Compound & Symmetry & System & Theory & Average distance between the defect Be and its 3 neighbouring P atoms in a supercell of 64 lattice sites sampled at a single k-point [angstrom] \\
\hline
zinc-blende InP & F-43m & Be on In's site next to S on P's site, charge 0, C3v symmetry & PBEsol at r2SCAN's lattice & 2.251 \\